Computed values

transition-state theory on ωB97M-V//r²SCAN+rVV10 run on hydroxylated monoclinic ZrO2(-111), with 4.5 bridging OH per nm², reaction [C5H7O2]* + Ru(tmm)(CO)3 → [C5H7O2]Ru(tmm)(CO)2* + CO (Ru(tmm)(CO)3 = tricarbonyl(trimethylenemethane)ruthenium) at a full inhibitor layer of acetylacetone (enol) (bound by Hacac + OH* → C5H7O2* + H2O; 3.0 per nm²), less one molecule per cell,, 1.33 nm² cell, gas at 10 Pa (remark: not checked against measurements; from a constrained structure, not a true saddle; the reference layer relaxed to a lower form; with estimated vibrations) finished: lg(r_net / s⁻¹) per site, competing pathways excluded, T = 150 °C = -20.6, lg(r_net / s⁻¹) per site, competing pathways excluded, T = 250 °C = -16.7, lg(r_net / s⁻¹) per site, competing pathways excluded, T = 350 °C = -14.1
HSE06-D3(BJ)//r²SCAN+rVV10 run on Ge(111), with one Cl on each top Ge atom, etch step (*Ge)3GeCl + NH3(g) → (*Ge)3Ge(NH2) + HCl(g) (NH3 replacing Cl), 1.25 nm² cell (remark: r2SCAN+rVV10 missed its lab check on barriers; other bonds change too) finished: forward barrier from the adsorbed state = 0.73 eV, E(TS) − E(separated reactants) = 0.60 eV, reverse barrier from an intermediate = 0.47 eV, ΔE_overall (maximum of later-state minus earlier-state energy, incl. desorption) = 0.75 eV